1. half-Heusler MnCoSb (No. 216): r2SCAN meta-GGA structural energy difference, ZrBeSi prototype minus this structure 164 meV atom⁻¹